DFT results

With Boltzmann equation in PET-MAD, on a structure that the potential relaxed and DFT didn't, we obtain for Be3SeS2 in I-4m2 (temperature: 300) a ratio of coherences' conductivity κ_C to total lattice thermal conductivity at 300 K (Boltzmann equation, machine-learned force field) of 0.15 %, a MLIP-BTE ratio of four-phonon to total scattering for heat-conducting modes at T = 300 K of 4.9 %, a Λ at κ_cum/κ_L = 0.5 (MLP-based phonon BTE, 300 K) of 207.8 nm, a BTE-calculated a-axis lattice thermal conductivity κ_L at T = 300 K using a machine learning potential (MLP) of 90.83 W/m·K, a MLIP-BTE κ_l ∥ b at 300 K of 90.83 W/m·K and a c-axis phonon thermal conductivity κ_ph at T = 300 K (Boltzmann transport equation, MLFF) of 55.21 W/m·K. Calculations on Hf2CoCuSn2 in P-4m2 (temperature: 300) with Boltzmann equation in PET-MAD, on a structure that the potential relaxed and DFT didn't yield a ratio of coherences' conductivity κ_C to total lattice thermal conductivity at 300 K (Boltzmann equation, machine-learned force field) of 0.69 %, a MLIP-BTE ratio of four-phonon to total scattering for heat-conducting modes at T = 300 K of 4.4 %, a Λ at κ_cum/κ_L = 0.5 (MLP-based phonon BTE, 300 K) of 72.2 nm, a BTE-calculated a-axis lattice thermal conductivity κ_L at T = 300 K using a machine learning potential (MLP) of 13.31 W/m·K, a MLIP-BTE κ_l ∥ b at 300 K of 13.31 W/m·K and a c-axis phonon thermal conductivity κ_ph at T = 300 K (Boltzmann transport equation, MLFF) of 10.43 W/m·K. With Boltzmann equation in PET-MAD, on a structure that the potential relaxed and DFT didn't, we obtain for InGa2N3 in Imm2 (temperature: 300) a ratio of coherences' conductivity κ_C to total lattice thermal conductivity at 300 K (Boltzmann equation, machine-learned force field) of 0.10 %, a MLIP-BTE ratio of four-phonon to total scattering for heat-conducting modes at T = 300 K of 4.9 %, a Λ at κ_cum/κ_L = 0.5 (MLP-based phonon BTE, 300 K) of 200.4 nm, a BTE-calculated a-axis lattice thermal conductivity κ_L at T = 300 K using a machine learning potential (MLP) of 95.09 W/m·K, a MLIP-BTE κ_l ∥ b at 300 K of 65.17 W/m·K and a c-axis phonon thermal conductivity κ_ph at T = 300 K (Boltzmann transport equation, MLFF) of 71.14 W/m·K. With Boltzmann equation in PET-MAD, on a structure that the potential relaxed and DFT didn't, we obtain for ZnAlPSe in R3m (temperature: 300) a ratio of coherences' conductivity κ_C to total lattice thermal conductivity at 300 K (Boltzmann equation, machine-learned force field) of 2.21 %, a MLIP-BTE ratio of four-phonon to total scattering for heat-conducting modes at T = 300 K of 11.4 %, a Λ at κ_cum/κ_L = 0.5 (MLP-based phonon BTE, 300 K) of 91.0 nm, a BTE-calculated a-axis lattice thermal conductivity κ_L at T = 300 K using a machine learning potential (MLP) of 21.85 W/m·K, a MLIP-BTE κ_l ∥ b at 300 K of 21.85 W/m·K and a c-axis phonon thermal conductivity κ_ph at T = 300 K (Boltzmann transport equation, MLFF) of 10.35 W/m·K. With Boltzmann equation in PET-OMat, on a structure that the potential relaxed and DFT didn't, we obtain for VBO3 in R-3c (temperature: 300, grain: 50) a ratio of coherences' conductivity κ_C to total lattice thermal conductivity at 300 K (Boltzmann equation, machine-learned force field) of 1.63 %, a MLIP-BTE ratio of four-phonon to total scattering for heat-conducting modes at T = 300 K of 4.3 %, a Λ at κ_cum/κ_L = 0.5 (MLP-based phonon BTE, 300 K) of 39.7 nm, a BTE-calculated a-axis lattice thermal conductivity κ_L at T = 300 K using a machine learning potential (MLP) of 31.77 W/m·K, a MLIP-BTE κ_l ∥ b at 300 K of 31.77 W/m·K and a c-axis phonon thermal conductivity κ_ph at T = 300 K (Boltzmann transport equation, MLFF) of 29.24 W/m·K. Calculations on Os3GaAlSi3 in P-1 (temperature: 300) with Boltzmann equation in PET-MAD, on a structure that the potential relaxed and DFT didn't yield a ratio of coherences' conductivity κ_C to total lattice thermal conductivity at 300 K (Boltzmann equation, machine-learned force field) of 2.75 %, a MLIP-BTE ratio of four-phonon to total scattering for heat-conducting modes at T = 300 K of 3.7 %, a Λ at κ_cum/κ_L = 0.5 (MLP-based phonon BTE, 300 K) of 66.0 nm, a BTE-calculated a-axis lattice thermal conductivity κ_L at T = 300 K using a machine learning potential (MLP) of 8.54 W/m·K, a MLIP-BTE κ_l ∥ b at 300 K of 8.31 W/m·K and a c-axis phonon thermal conductivity κ_ph at T = 300 K (Boltzmann transport equation, MLFF) of 8.61 W/m·K. Calculations on Na4MgAlAs3 in C2/m (temperature: 300) with Boltzmann equation in PET-MAD, on a structure that the potential relaxed and DFT didn't yield a ratio of coherences' conductivity κ_C to total lattice thermal conductivity at 300 K (Boltzmann equation, machine-learned force field) of 26.36 %, a MLIP-BTE ratio of four-phonon to total scattering for heat-conducting modes at T = 300 K of 17.8 %, a Λ at κ_cum/κ_L = 0.5 (MLP-based phonon BTE, 300 K) of 10.0 nm, a BTE-calculated a-axis lattice thermal conductivity κ_L at T = 300 K using a machine learning potential (MLP) of 1.20 W/m·K, a MLIP-BTE κ_l ∥ b at 300 K of 1.15 W/m·K and a c-axis phonon thermal conductivity κ_ph at T = 300 K (Boltzmann transport equation, MLFF) of 0.92 W/m·K. With Boltzmann equation in PET-MAD, on a structure that the potential relaxed and DFT didn't, we obtain for PdPt3S4 in P4_2/m (temperature: 300) a ratio of coherences' conductivity κ_C to total lattice thermal conductivity at 300 K (Boltzmann equation, machine-learned force field) of 0.61 %, a MLIP-BTE ratio of four-phonon to total scattering for heat-conducting modes at T = 300 K of 11.3 %, a Λ at κ_cum/κ_L = 0.5 (MLP-based phonon BTE, 300 K) of 141.5 nm, a BTE-calculated a-axis lattice thermal conductivity κ_L at T = 300 K using a machine learning potential (MLP) of 23.18 W/m·K, a MLIP-BTE κ_l ∥ b at 300 K of 23.18 W/m·K and a c-axis phonon thermal conductivity κ_ph at T = 300 K (Boltzmann transport equation, MLFF) of 21.83 W/m·K.